Sr5Ga5Bi (P-6m2), In_{Bi}, substitution level 1/4 by r²SCAN => unit cell dimension a 5.791 angstrom, lattice parameter c 10.54 angstrom, avg. dopant–NN distance (5 neighbors) 3.367 angstrom, change in average atomic volume -0.321 %
FeCo10Ni (Pmm2) by HSEsol => calculated bandgap 0.00 eV
Sr2Rh4Sn3Bi (P-4m2), V_{Rh}^{0} (site 1 of 3), 30 atoms per supercell, pure elements as reference by HSE06 (remark: doubtful: it includes the strain energy of another functional's geometry) => E_form 1.18 eV
Y3Sc4N7 (Immm) by r²SCAN => unit cell dimension a 3.307 angstrom, length of lattice vector b 4.693 angstrom, lattice parameter c 23.19 angstrom